B2GP-PLYP-D3(BJ)//ωB97X-D3(BJ) run on O atom loss from gaseous VOBr3 to form VBr3 (remark: not checked against measurements; the double hybrid and the other functionals disagree; an electronic state is unsure) finished: D_0 = 6.81 eV
PBE0-D3(BJ)//ωB97X-D3(BJ) run on H⁺ fragment ion production via e⁻ + RuH2Cl2 → RuHCl2 + H⁺ + 2e⁻ in the gas phase (remark: not checked against measurements) finished: thermochemical threshold at 0 K = 15.98 eV
DFT-r2SCAN run on amorphous indium gallium zinc oxide with an atomic ratio of In:Ga:Zn = 5:1:3, O atom (bonded to 2 In, 1 Ga and 1 Zn; 3.74 Å from the defect) at an O vacancy holding one H (charge +1; as H on metal; the missing O was bonded to 3 In and 1 Zn; nearest metals Zn at 1.8 Å, In at 2.2 Å, In at 2.3 Å, In at 2.5 Å and In at 3.6 Å) (remark: not checked against measurements; a learned potential made the glass; without the cell's charged background, about 0.2 eV higher per unit of positive charge; with the core hole its sign may differ) finished: O 1s binding energy shift in the initial-state approximation, relative to the O mean in the pristine film = 0.80 eV, O 1s binding energy shift in the initial-state approximation, relative to the same atom without the defect = 0.17 eV
ωB97M-V/SMD//B3LYP-D4 with 12 explicit outer waters run on aqueous [In(NO3)2(H2O)4]⁺, octahedral, singlet, ligand bound by 2 O; ligand, in any protonation state: nitrate finished: total outer-water charge (IAO) = 0.53 e
rev-vdW-DF2//r2SCAN+rVV10 run on hydroxylated bixbyite In2O3(111), with 3.4 bridging OH per nm², after replacing 3.4 OH per nm² by F, removal of one surface atom as InF3(g), 1.78 nm² cell (remark: not checked against measurements; an upper bound) finished: E_removal (easiest site found, any ligands from the surface) = 6.58 eV
r2SCAN+rVV10 on rescaled PBEsol geometries run on NiAl (Pm-3m), step along [001] on the (110) surface, unreconstructed, one layer high, from the vicinal (430) surface with terraces 14.2 Å wide, second lowest-energy edge termination in PBEsol at midway chemical potentials, whose least coordinated atom is Ni with 8 neighbours, with 0.5 fewer Al atoms per period than the crystal and its terraces would have (remark: this method missed its lab check) finished: step-edge formation energy per repeat (Δμ at the centre of the window between the elemental limits) = 982 meV, step energy per unit length at chemical potentials midway between the pure-element limits = 343.8 meV/Å, ledge energy per edge period in equilibrium with a pure nickel reservoir = 638 meV, ledge energy per edge period in equilibrium with a pure aluminum reservoir = 1327 meV
rev-vdW-DF2//r2SCAN+rVV10 run on amorphous TiO2 with 4.1 OH/nm², reaction C6H11O* + H2O → C6H12O + OH* at a full inhibitor layer of 3-hexyne (bound by hexyne + H* → C6H11*; 2.7 per nm²), 1.46 nm² periodic slab model (remark: r2SCAN+rVV10 missed its lab check on layers' densities and losses; one patch of a glass that a learned potential made) finished: E_a from the adsorbed state = 0.90 eV, transition-state energy relative to the separated reactants = 0.17 eV, ΔE, separated reactants → adsorbed products = -0.07 eV, energy of the separated products relative to the separated reactants = 0.45 eV, energy required to desorb the gaseous product = 0.52 eV
transition-state theory on r2SCAN+rVV10 run on amorphous Al2O3 with 7.2 OH/nm², reaction [C4H4N]* + MoCl5 → Cl* + [C4H4N]MoCl4 at a full inhibitor layer of pyrrole (bound by pyrrole + OH* → C4H4N* + H2O; 2.7 per nm²), less one molecule per cell,, 1.11 nm² surface unit cell, gas-phase pressure of 10 Pa (remark: not checked against measurements; in the adsorbed product the ligand only bridges to the surface; one patch of a glass that a learned potential made; the slab has a lower form; with estimated vibrations) finished: −k_B d ln k_des/d(1/T) of the gaseous product at 400 °C = 0.98 eV, log10(ν_des / s⁻¹) of the gaseous product at 400 °C = 18.5, log10 k_des (k_des in s⁻¹) for the gaseous product at 400 °C = 11.1
DFT-HSE06 run on ferroelectric orthorhombic hafnium oxide, Vac_{Hf}-Vac_{O} complex, charge -1, spin 1/2, on the O site with 3 Hf at a mean 2.10 Å, about C1 symmetry, nucleus: O with 3 Hf at 2.06 to 2.21 Å and 1 O at 2.22 Å, 2.22 Å from the atom with the most spin (remark: this charge is never the stable one; the electron may be partly the host's own) finished: isotropic ¹⁷O HFCC = -54.6 MHz, A_dip(¹⁷O) (A∥ = A_iso + 2A_dip) = -45.8 MHz, e²qQ/h for ¹⁷O = -3.85 MHz, quadrupolar asymmetry parameter η_Q = 0.21, spin-up minus spin-down electron count in the atom's Voronoi cell = 0.275 electrons, s contribution to the site's PAW-sphere spin magnetisation = 0.009 electrons
HSE06 on r2SCAN geometries run on amorphous indium gallium zinc oxide with an atomic ratio of In:Ga:Zn = 2:3:1, O atom (bonded to 2 In and 1 Ga; to 3 In and 1 Ga without the defect; 2.32 Å from the defect) at an O vacancy holding two H (charge 0; as two H on metals; the missing O was bonded to 1 In and 2 Ga; nearest metals Ga at 1.8 Å, In at 2.1 Å, Ga at 2.5 Å, Zn at 3.3 Å and Ga at 3.4 Å) (remark: such values missed their lab check; a learned potential made the glass) finished: ¹⁷O C_Q = -4.32 MHz
HSE06 on r2SCAN+rVV10 geometries run on ferroelectric orthorhombic (Pca2_1) Hf0.25Zr0.75O2 with 3.12% uncompensated oxygen vacancies (per O site), zero stress, single Zr24Hf8O62 SQS, homogeneous polarization switching via the tetragonal phase (remark: not checked against measurements) finished: polarisation switching barrier = 50.0 meV per formula unit
r2SCAN-D4//ωB97X-D3(BJ) run on gaseous WCl5(OMe2), name: pentachloro(dimethyl ether)tungsten (remark: not checked against measurements) finished: IP_vert = 7.83 eV, IE_ad = 7.73 eV, VEA = 2.64 eV, adiabatic electron affinity = 2.90 eV, anion vertical detachment energy = 3.05 eV